First-principles data

Be3AlN3 [R3m] was studied in r²SCAN, where its enthalpy of formation equals -1.2 eV atom⁻¹. InGaP2 [I-42d] was studied in r²SCAN, where its enthalpy of formation equals -0.4 eV atom⁻¹.